Simulation summary

| compound | symmetry | theory | remark | formation energy referenced to the Pmn21 phases of Zn₂InPN₄ and Cd₂InPN₄ [meV/atom] |
|---|---|---|---|---|
| InCdZnPN₄ | Pc | HISS | doubtful: it includes the strain energy of another functional's geometry | 9.485 |
| In₂CdZn₃P₂N₈ | P1 | DFT-HSE06 | doubtful: it includes the strain energy of another functional's geometry | 12.56 |